Computed values

At the HISS level, an O vacancy near the interface of amorphous SiO2 on monolayer MoS2 (3.2 Å into the amorphous SiO2 from interface 1, total charge +1, reaction: Si-H-Si → Si-Si + H on a nearby anion) (remark: one path at one site in one model; the products have a lower arrangement; not checked against measurements) shows a reverse barrier of 2.01 eV and a reaction energy of 0.38 eV.
At the ωB97X-D3(BJ) level, the gas-phase protolysis Cu(dmap)2 + HN(CH3)2 → Cu(N(CH3)2)(dmap) + Hdmap (Hdmap: 1-dimethylamino-2-propanol, dmap: 1-dimethylamino-2-propoxide) shows a ΔS‡ (298 K, 1 bar, doublet path, vs. separated reactants) of -182.7 J/(mol K) and a zero-point vibrational energy contribution to the enthalpy of activation from separated reactants along the doublet path of -7.2 kJ mol⁻¹.
At the r²SCAN+rVV10 level, Co2 supported on Si(100)-2×1 saturated with OH and H (one of each per dimer, all OH on the same side of the row) (most stable structure found, including reactions with the surface) (remark: this method missed its lab check; an atom lies within the surface; it reacts with the surface, and a lower structure may well be missing; the reference is hcp Co, though this method puts fcc lower) shows an E/atom above the bulk metal of 1.44 eV.
According to PBE0-D3(BJ)/SMD//B3LYP-D4, the aqueous cleavage of the Si-H bond of SiH2(GeH3)-H (a cluster model of SiGe) by OH⁻ with N(CH3)4⁺ (3 further explicit waters, etchant at 1 mol/L, its parts already together, associative path) (remark: this method missed its lab check; in ωB97M-V/SMD it lies below a neighboring minimum, so is no barrier from that side) has a Gibbs free energy of TS3 (H transfer) relative to the separated reactants at 25 °C of 40.9 kJ mol⁻¹.